{"compound": "4H-SiC", "system": "complex of a vanadium-on-Si substitution and an interstitial F atom, 4H polytype, charge -2, spin 1, on the hexagonal site of Si, about Cs symmetry, nucleus: C with 3 Si at 1.83 to 1.84 Å and 1 V at 2.03 Å, 2.03 Å from the atom with the most spin", "method": "r2SCAN on HSE06 geometries", "remark": "in a test radical the isotropic part was over 25% off the all-electron value", "A_iso(¹³C) [MHz]": -9.77, "¹³C anisotropic hyperfine parameter b (A∥ = a + 2b) [MHz]": 0.96}
{"compound": "C", "space_group": "Fd-3m", "system": "Be on C's site next to interstitial H, charge 0, spin 1/2, about Cs symmetry, nucleus: C with 4 C at 1.50 to 1.56 Å, 1.5 Å from the atom with the most spin", "method": "DD-PBE0 on HSE06 geometries", "remark": "probably depends on the cell's size", "A_iso(¹³C) [MHz]": -7.03, "¹³C anisotropic hyperfine parameter b (A∥ = a + 2b) [MHz]": 2.50, "∫(ρ↑ − ρ↓) dV over the atom's Voronoi cell [electrons]": 0.011}